tetragonal GaAl4P4As [#82], neutral gallium-site vacancy, 40-atom supercell by HSEsol -> calculated maximum bandgap in the neighbourhood of the Fermi energy 1.133 eV, calculated gap between the highest occupied and lowest unoccupied levels 0.835 eV, net magnetic moment of the simulation cell (spin only) 3 Bohr magnetons, highest spin magnetic moment among all atomic sites 0.364 Bohr magnetons
NaFe2BiO6 [R3], neutral Fe vacancy (site 1 of 2), 40-atom cell, from the pure elements by r2SCAN+rVV10 (remark: doubtful: it includes the strain energy of another functional's geometry) -> formation energy 5.61 eV
monoclinic Ba2SrMg3O6 (barium strontium magnesium oxide) [#5] by mBEEF -> electron band mass 0.46 m_0
Ti5WZn2 [I4/mmm], (100) surface, 4.5 Å film by r2SCAN+SOC -> E_vac − E_F 4.27 eV
HfTaVSi6 [P2], Nb substituting for Ta, 1 in 4 by vdW-DF2 (remark: doubtful: it includes the strain energy of another functional's geometry) -> substitutional energy -0.21 eV
trigonal K2PdNiH6 (potassium palladium nickel hydride) [#164], neutral interstitial nickel, 30-atom supercell, elemental reference states by HSE06 (remark: doubtful: it includes the strain energy of another functional's geometry) -> formation energy 0.90 eV
TaMnB4 [P6/mmm], neutral B vacancy, 48-atom cell by r2SCAN -> mean outward relaxation of the nearest neighbours around the defect -0.011 angstrom, maximum host-atom displacement 0.084 angstrom
monoclinic CaPbHgO2Cl2 [#8] by r2SCAN -> mean atomic volume 20.9 Å³ per atom
Zr2AgAl2 [P4/mbm] by HSE06 -> calculated band gap 0.00 eV
Sc3CoIn [P63/mmc] by PET-OMat-S (machine-learned potential) -> E_f -0.33 eV per atom
orthorhombic perovskite zinc metagermanate, boron incorporated on the germanium sublattice, doped with 12.5% boron by HSE06 -> lattice parameter a 4.995 angstrom, unit cell dimension b 7.324 angstrom, lattice parameter c 5.098 angstrom, mean dopant-site bond length (CN = 6) 1.885 angstrom, ΔV/V (per-atom volumes) 0.823 %
tetragonal Nb3Te2 (niobium telluride) [#139], phosphorus incorporated on the tellurium sublattice, substitution level 1/10 by BEEF-vdW -> substitutional energy -0.37 eV